Calculations on MoTe2 monolayer with an Al2Mg2O5 overlayer with dielectric-dependent PBE0 (remark: a learned potential made the glass; this method failed its lab check) yield a calculated band-gap energy of the gate insulator of 6.593 eV.
With dielectric-dependent PBE0, we obtain for Si with a ScTaO4 overlayer (remark: a learned potential made the glass; this method failed its lab check) a calculated band-gap energy of the gate insulator of 5.743 eV.
Calculations on InP with a Tm0.8Nb0.2O1.7 overlayer with dielectric-dependent PBE0 (remark: a learned potential made the glass; this method failed its lab check; 4f levels left out) yield a calculated band-gap energy of the gate insulator of 5.314 eV.
Calculations on GaN with a Lu0.8Al0.2O1.5 overlayer with dielectric-dependent PBE0 (remark: a learned potential made the glass) yield a calculated band-gap energy of the gate insulator of 5.730 eV.
Calculations on 4H-SiC with a Si0.5Ti0.5O1.22N0.52 overlayer with dielectric-dependent PBE0 (remark: a learned potential made the glass) yield a calculated band-gap energy of the gate insulator of 4.574 eV.
With dielectric-dependent PBE0, we obtain for amorphous Si0.7Hf0.3O1.22N0.52 on Si (remark: a learned potential made the glass; this method failed its lab check) a calculated band-gap energy of the gate insulator of 6.222 eV.
With dielectric-dependent PBE0, we obtain for GaN with a P0.8Hf0.2O2.4 overlayer (remark: a learned potential made the glass) a calculated band-gap energy of the gate insulator of 9.092 eV.
Calculations on 4H-SiC with a Hf2Sc2O7 overlayer with dielectric-dependent PBE0 (remark: a learned potential made the glass) yield a calculated band-gap energy of the gate insulator of 6.079 eV.
Calculations on InAlAs2 with a Si0.9Ba0.1O1.9 overlayer with dielectric-dependent PBE0 (remark: a learned potential made the glass; this method failed its lab check) yield a calculated band-gap energy of the gate insulator of 8.278 eV.
Calculations on amorphous Ga0.8Zn0.2O1.4 on InP with dielectric-dependent PBE0 (remark: a learned potential made the glass; this method failed its lab check) yield a calculated band-gap energy of the gate insulator of 4.640 eV.
Calculations on MoS2 monolayer with a La0.6Ta0.4O1.9 overlayer with dielectric-dependent PBE0 (remark: a learned potential made the glass; this method failed its lab check) yield a calculated band-gap energy of the gate insulator of 5.873 eV.
With dielectric-dependent PBE0, we obtain for 4H-SiC with a Sr0.7Si0.3O1.3 overlayer (remark: a learned potential made the glass) a calculated band-gap energy of the gate insulator of 5.764 eV.